- MgAgSe2O6 (C2/m), Sb substituting for Se, 1 in 6: r²SCAN+D3(BJ) substitution energy 0.17 eV
- La8CoPd3 (R-3m): MACE-MPA-0 (machine-learned potential) (remark: doubtful: it relaxed to a cell whose proportions differ from the given one's by over 8%) G_H 10.73 GPa, polycrystalline Young's modulus (Hill) 28.77 GPa, elastic stiffness c11 45.17 GPa, elastic stiffness c12 24.71 GPa, elastic stiffness c13 24.58 GPa, elastic stiffness c33 34.40 GPa
- LaRhNiSnSb (P4/nmm): SevenNet-l3i5 (machine-learned potential) elastic stiffness c44 33.95 GPa, polycrystalline Poisson's ratio ν (Hill average) 0.375, polycrystalline longitudinal sound velocity 4.147 km/s, shear sound speed (polycrystalline) 1.853 km/s, Debye temperature (elastic) 225.4 K
- YScAgCu (P4mm), (1 1 0) surface plane, 4.8 Å thick film: r²SCAN+SOC vacuum work function 3.33 eV
- TiGeO4 (Cmmm), neutral titanium-on-germanium antisite, 24-atom supercell, referenced to the pure elements: DFT (LDA) (remark: doubtful: it includes the strain energy of another functional's geometry) energy of formation -4.11 eV
- MgCd2ZnTe4 (R3m), antimony replacing tellurium (next to 1 Cd and 3 Zn), 1 out of 16: DD-PBE0 (remark: doubtful: a missing or small moment may come from starting with too little spin, or none) net magnetic moment of the simulation cell (spin only) 0.000 μB, largest local spin magnetic moment μ_spin 0.000 μB
- SrPdZnGa (R3m), barium replacing strontium, 1 out of 8: DFT-PBEsol substitution energy 0.11 eV
- ZrNiSi (P4/nmm), aluminum replacing nickel, 1 out of 8: PBEsol+DMFT maximum long-time d-shell magnetic moment in the paramagnetic phase 0.095 μB, max. d-shell μ_inst 0.999 μB